Simulation summary

compound & symmetry & case & theory & remark & result & lab value \\
\hline
CuAg & P4/nmm & - & vdW-DF3-opt1 & - & density of electronic states g(E) within roughly 0.2 eV on either side of the Fermi level 0.278 states/eV per atom & - \\
RbLiMgCl$_4$ & I4mm & - & PBEsol & - & lowest zone-centre optic mode frequency (negative when imaginary) -162.4 cm-1; mean electronic dielectric constant ε$_∞$ 2.620; n$_{avg}$ (long-wavelength limit, mean over directions) 1.619; birefringence Δn (n$_e$ − n$_o$) -0.018 & - \\
double perovskite barium indium tantalate & - & - & r2SCAN+D3(BJ)-ATM & - & enthalpy of formation -3.03 eV per atom & - \\
Ti$_3$NbCN$_3$ & Pmm2 & on the lattice of Ti3VCN3 & TM & - & density of electronic states g(E) within roughly 0.2 eV on either side of the Fermi level 0.358 states/eV per atom & - \\
Fr$_2$AsOCl$_4$F & I4mm & -1.6% uniaxial strain along [001] & HSEsol & - & calculated E$_g$ (direct) 3.453 eV & - \\
InGa2AlN2As2 & Pm & - & r2SCAN & without LO-TO splitting & highest optical phonon frequency at Γ 524 cm-1 & - \\
MgZn$_5$Se$_6$ & Pmm2 & - & r2SCAN & - & harmonic mean of the directional hole effective masses 0.323 m_e & - \\
SrAg2S2 & P-3m1 & - & TASK & - & calculated E$_g$ (direct) 2.030 eV & - \\
Cs$_4$Cu$_2$AuAg & Pmm2 & - & MACE-MPA-0 (machine-learned potential) & - & bulk elastic modulus 11 GPa & - \\
monoclinic HfO2 & P21/c & at 2 GPa & r2SCAN & without LO-TO splitting & highest optical phonon frequency at Γ 788 cm-1 & HfO2 (monoclinic, P21/c) at ambient pressure: highest zone-centre phonon 774 cm⁻¹ (highest Raman-active mode, Raman spectroscopy) \\
GeSc$_2$Se$_4$ & R3m & - & vdW-DF3-opt2 & - & volume per atom 24.0 Å³/atom & - \\
Sn2Ge3SiN8 & R3m & +1.5% uniaxial strain along [0001] & PBEsol & without LO-TO splitting & highest optical phonon frequency at Γ 862 cm-1 & - \\